crystal	symmetry	case	theory	remark	result
WC	P-6m2	WC-type structure, in compression along [2-1-10], other stresses relaxed	r2SCAN meta-GGA	the structure may change to another form before the highest stress; past the first instability in r2SCAN	dilatation ΔV/V0 at an applied compressive strain of 22% -9.7 %; dilatation ΔV/V0 at an applied compressive strain of 23% -9.3 %; dilatation ΔV/V0 at an applied compressive strain of 24% -8.9 %; dilatation ΔV/V0 at an applied compressive strain of 26% -9.3 %; dilatation ΔV/V0 at an applied compressive strain of 28% -9.8 %; dilatation ΔV/V0 at an applied compressive strain of 30% -9.8 %
gallium arsenide (GaAs)	F-43m, No. 216	ordered alloy with manganese at a site fraction x = 1/8 on the gallium sublattice, charge-neutral Ga7MnAs8 cell with F-43m symmetry, sheared on the (111) plane in the [11-2] direction, remaining stresses relaxed to zero	r2SCAN meta-GGA	-	shear-induced dilatation at 35.9% shear strain -4.2 %; shear-induced dilatation at 36.8% shear strain -4.6 %; shear-induced dilatation at 38.5% shear strain -5.3 %
KTO (KTaO3)	Pm-3m, No. 221	cubic perovskite phase, loaded in tension along [111] under uniaxial-stress conditions	r2SCAN meta-GGA	run without spin, though a magnetic state lies lower at the highest stress; past the first instability in r2SCAN	ΔV/V0 at 15% tensile strain 6.9 %; ΔV/V0 at 17.5% tensile strain 8.2 %; ΔV/V0 at 20% tensile strain 9.5 %; ΔV/V0 at 22.5% tensile strain 11.0 %; ΔV/V0 at 25% tensile strain 12.5 %; ΔV/V0 at 27.5% tensile strain 14.0 %
tantalum nitride (TaN)	P-6m2, No. 187	WC structure, sheared on the (11-20) plane in the [0001] direction, all other stresses zero	r2SCAN meta-GGA	past the first instability in r2SCAN	shear-induced dilatation at 17.5% shear strain 2.7 %; shear-induced dilatation at 21% shear strain 3.7 %; shear-induced dilatation at 24.5% shear strain 4.9 %; shear-induced dilatation at 28% shear strain 6.2 %
titanium nitride (TiN)	Fm-3m, No. 225	ordered alloy with chlorine at a site fraction x = 1/8 on the nitrogen sublattice, neutral Ti8N7Cl cell of symmetry Fm-3m, in tension along [100], other stresses relaxed	r2SCAN meta-GGA	-	ΔV/V0 at 15% tensile strain 9.9 %; ΔV/V0 at 17.5% tensile strain 11.6 %; ΔV/V0 at 20% tensile strain 13.3 %; ΔV/V0 at 22.5% tensile strain 15.0 %
quicklime (CaO)	Fm-3m, No. 225	under [110] uniaxial tensile stress	r2SCAN meta-GGA	past the first instability in r2SCAN	ΔV/V0 at 17.5% tensile strain 11.1 %; ΔV/V0 at 20% tensile strain 13.0 %; ΔV/V0 at 22.5% tensile strain 15.0 %; ΔV/V0 at 25% tensile strain 17.2 %; ΔV/V0 at 27.5% tensile strain 19.3 %; ΔV/V0 at 30% tensile strain 21.6 %
tungsten (W)	Pm-3n, No. 223	A15 phase, pure shear stress on the (011) plane in the [100] direction	r2SCAN meta-GGA	-	shear-induced dilatation at 1.4% shear strain 0.0 %; shear-induced dilatation at 3.5% shear strain 0.0 %; shear-induced dilatation at 7% shear strain 0.1 %; shear-induced dilatation at 10.5% shear strain 0.3 %; shear-induced dilatation at 14% shear strain 0.5 %; shear-induced dilatation at 17.5% shear strain 0.8 %
molybdenum (Mo)	Im-3m, No. 229	ordered alloy with zirconium at a site fraction x = 1/16 on the molybdenum sublattice, charge-neutral Mo15Zr cell with Pm-3m symmetry, uniaxial tensile loading along [100], all other stress components relaxed to zero	r2SCAN meta-GGA	-	ΔV/V0 at 1% tensile strain 0.5 %; ΔV/V0 at 2.5% tensile strain 1.2 %; ΔV/V0 at 5% tensile strain 2.4 %; ΔV/V0 at 7.5% tensile strain 3.6 %; ΔV/V0 at 10% tensile strain 4.6 %; ΔV/V0 at 11.2% tensile strain 5.0 %